DFT results

* InGaAsSb (R3m), +2.4% biaxial strain in the (0001) plane: PBE+D3(BJ) D(E) averaged from about 0.2 eV below to about 0.2 eV above E_F 0.107 states/eV per atom, E(ε) − E(0) 9.225 meV/atom, average in-plane stress (σ_xx + σ_yy)/2 (tensile > 0) 2.085 GPa
* Co2Pt2GaGe (P-6m2): GGA-PBEsol D(E) averaged from about 0.2 eV below to about 0.2 eV above E_F 0.982 states/eV per atom, near-E_F spin polarization -49.04 %, maximum local spin moment 1.173 μB
* ordered NbAs0.5P0.5 (Imm2), +2% biaxial strain in the (001) plane, other dimensions held: GGA-PBE (remark: doubtful) D(E) averaged from about 0.2 eV below to about 0.2 eV above E_F 0.192 states/eV per atom
* TiAl (titanium monoaluminide) (P2/m): r²SCAN D(E) averaged from about 0.2 eV below to about 0.2 eV above E_F 0.642 states/eV per atom
* CoNi3SiGe3 (Pm), +4.5% shear strain between [100] and [010]: GGA-PBE D(E) averaged from about 0.2 eV below to about 0.2 eV above E_F 0.329 states/eV per atom, E(ε) − E(0) 10.29 meV/atom, σ_shear 5.486 GPa
* TiSi2-type titanium digermanide: TPSS D(E) averaged from about 0.2 eV below to about 0.2 eV above E_F 0.351 states/eV per atom
* WTaS3Se (P3m1), on the lattice of WReS3Se: DFT-LDA D(E) averaged from about 0.2 eV below to about 0.2 eV above E_F 0.545 states/eV per atom
* delafossite AuAlO2 (R-3m), at 6 GPa: GGA-PBEsol (remark: doubtful) D(E) averaged from about 0.2 eV below to about 0.2 eV above E_F 0.046 states/eV per atom
* purple plague (AuAl2) (Fm-3m), +1% uniaxial strain along [111]: r²SCAN D(E) averaged from about 0.2 eV below to about 0.2 eV above E_F 0.294 states/eV per atom, mean Fermi speed 11.16 10⁵ m/s, E(ε) − E(0) 0.854 meV/atom, uniaxial tensile stress (negative in compression) 1.476 GPa
* ScInSn (F-43m): r²SCAN D(E) averaged from about 0.2 eV below to about 0.2 eV above E_F 0.967 states/eV per atom, mean Fermi speed 4.340 10⁵ m/s
* Sb2B3N5 (R3m), -2% uniaxial strain along [0001]: GGA-PBEsol D(E) averaged from about 0.2 eV below to about 0.2 eV above E_F 0.249 states/eV per atom, E(ε) − E(0) 4.595 meV/atom, uniaxial tensile stress (negative in compression) -8.432 GPa
* HfTiVN3 (P3m1): DFT-LDA D(E) averaged from about 0.2 eV below to about 0.2 eV above E_F 0.500 states/eV per atom
* TaTiPd2Si4 (Pm), at 10 GPa: GGA-PBEsol D(E) averaged from about 0.2 eV below to about 0.2 eV above E_F 0.414 states/eV per atom
* MgZn (Pm-3m), at 5 GPa: DFT-LDA D(E) averaged from about 0.2 eV below to about 0.2 eV above E_F 0.292 states/eV per atom, mean Fermi speed 12.76 10⁵ m/s
* Ti2InC (P63/mmc), at 12 GPa: LDA (VWN) D(E) averaged from about 0.2 eV below to about 0.2 eV above E_F 0.298 states/eV per atom
* Ag2SrSnS4 (C2/m): r²SCAN (remark: doubtful) D(E) averaged from about 0.2 eV below to about 0.2 eV above E_F 0.135 states/eV per atom